Calculations on trigonal KNaTeO3 (P3) with r2SCAN yield a calculated E_g of 3.86 eV.

With HSE06@PBE, we obtain for a (111) thin film of Ag2O (about 8 Å thick, with Se for the outermost O) a calculated E_g of 1.95 eV.

With GLLB-SC, we obtain for the (11-20) facet of trigonal HgCd2S2Se (P3m1) (6.3 Å film) a calculated E_g of 2.54 eV.

With r2SCAN+rVV10, we obtain for monoclinic Ta2WNbMo2C3N3 (Cm) a calculated E_g of 0.00 eV.

Calculations on monoclinic TiNb5W2C4 (Pm) with PBE yield a calculated E_g of 0.00 eV.

Calculations on orthorhombic Cd2ZnS2Se (Imm2) with GLLB-SC yield a calculated E_g of 2.31 eV.

Calculations on the (001) facet of orthorhombic BaGeO3 (P212121) (19.3 Å film) with LDA yield a calculated E_g of 3.32 eV.

With HSE06, we obtain for a freestanding sheet of Sb2TaNbS8 a calculated E_g of 0.00 eV.

With PBE, we obtain for monoclinic Sn2Ge3Si7 (Cm) a calculated E_g of 0.15 eV.

Calculations on In4Ga2ScAlN8 (C2) with HSEsol yield a calculated E_g of 2.06 eV.

With HSE06@PBE, we obtain for RbCdF3 (Pm-3m) a calculated E_g of 5.02 eV.

With PBEsol, we obtain for the (110) facet of 3C-SiC (F-43m) (12.3 Å film, hydrogen-capped) a calculated E_g of 1.69 eV. In the lab, bulk SiC (3C, F-43m) shows a band gap of 2.39 eV (298 K).

Calculations on a sheet of Ge4I5Br3 with HSE06 yield a calculated E_g of 2.75 eV.

With LDA, we obtain for the (11-20) facet of trigonal CoAgAs2 (P-3m1) (3.8 Å film) a calculated E_g of 0.00 eV.

With TPSS, we obtain for CdZn2O3 (R3) a calculated E_g of 0.38 eV.

Calculations on the (001) facet of orthorhombic Sc2AlN3 (Cmcm) (8.7 Å film) with LAK yield a calculated E_g of 1.30 eV.

With PBEsol+D3(BJ), we obtain for trigonal AlBN2 (P3m1) a calculated E_g of 4.04 eV.

Calculations on the (010) facet of monoclinic AlGa3As4 (Cm) (7.9 Å film) with HSE06@PBE yield a calculated E_g of 2.06 eV. In experiments on Ga0.75Al0.25As (alloy, F-43m), the band gap is 1.81 eV (film, 300 K, direct, reflectivity).

With HSE06@PBE, we obtain for tetragonal GeO2 (I41/amd) a calculated E_g of 4.81 eV. Experiment gives GeO2 (rutile, P42/mnm) a band gap of 4.68 eV.

Calculations on the (100) facet of θ-Al2O3 (5.8 Å film) with HSE06@PBE yield a calculated E_g of 5.91 eV. Experiment gives bulk Al2O3 (θ, C2/m) a band gap of 7.4 eV.

Calculations on monoclinic Ge4SeS3 (Pm) with rev-vdW-DF2 yield a calculated E_g of 0.95 eV.

With HSE06, we obtain for a freestanding sheet of BN a calculated E_g of 5.62 eV.

With HSE06, we obtain for a freestanding sheet of rhombohedral BiSbSe2Te (R3m) (2 layers) a calculated E_g of 0.94 eV. In experiments on bulk BiSbSe2Te (phase not stated), the band gap is 0.3 eV (single crystal, approximate, bulk gap of topological insulator).

With r2SCAN, we obtain for the (100) surface of Co3B (Pnma) (7.6 Å film) a calculated E_g of 0.00 eV. In experiments on bulk Co3B (Pnma), the band gap is 0 eV (a metal, no gap).